First-principles data

r²SCAN run on NbAl3 (niobium trialuminide) (I4/mmm, no. 139), substitutional Zr impurity at the Nb site (remark: not checked against measurements) finished: Zr impurity formation energy, referenced to bulk Zr and bulk Nb = 0.15 eV
PBEsol on r²SCAN geometries run on TiC (titanium monocarbide) (Fm-3m, no. 225), substitutional Ga impurity at the Ti site, rich limits from the elemental reference phases or the onset of spontaneous vacancy formation, neglecting secondary compound phases (remark: not checked against measurements) finished: defect formation energy of dissolved Ga, Ti-rich chemical potentials, bulk Ga reference = 4.46 eV, defect formation energy of dissolved Ga, C-rich chemical potentials, bulk Ga reference = 3.79 eV
PBEsol on r²SCAN geometries run on ZrSi2 (zirconium disilicide) (Cmcm, no. 63), substitutional Na impurity at the Zr site (remark: not checked against measurements) finished: Na impurity formation energy, referenced to bulk Na and bulk Zr = 3.54 eV
RPBE on rescaled r²SCAN geometries run on Ta4N5 (I4/m, no. 87), interstitial C, most stable site, C next to 1 N, host N displaced off the lattice sites, C taken from diamond (remark: not checked against measurements) finished: solution energy E_sol excluding zero-point energy = 3.18 eV